Simulation summary

When Ti5MoIr6 (space group Immm) is calculated with r2SCAN, the g(EF) is 0.42 per eV per atom.

We ran r2SCAN on monoclinic Ba2AuZn2 (space group No. 12) and found that its g(EF) is 0.72 per eV per atom.

We ran r2SCAN on tetragonal DyZn12 (space group No. 139) and found that its g(EF) is 0.18 per eV per atom.

We ran r2SCAN on Sc4P2SeS (space group I-4m2) and found that its g(EF) is 0.37 per eV per atom.

We ran r2SCAN on hexagonal HfZrAsP (space group No. 186) and found that its g(EF) is 0.25 per eV per atom.

When Ba2Pd3P (space group Pmm2) is calculated with r2SCAN, the g(EF) is 0.44 per eV per atom.

We ran r2SCAN on Ta3Nb3B4 (space group Amm2) and found that its g(EF) is 0.25 per eV per atom.

We ran r2SCAN on monoclinic Cu6Zn5Ge (space group No. 10) and found that its g(EF) is 0.24 per eV per atom.

We ran r2SCAN on Ba3In2Ga4 (space group P3m1) and found that its g(EF) is 0.39 per eV per atom.

When tetragonal Cr5Rh (space group No. 123) is calculated with r2SCAN, the g(EF) is 0.69 per eV per atom.

When tetragonal CuGa3Cr8Se16 (space group No. 115) is calculated with r2SCAN, the g(EF) is 0.24 per eV per atom.

We ran r2SCAN on orthorhombic HfTi2Ir2In3 (space group No. 38) and found that its g(EF) is 0.24 per eV per atom.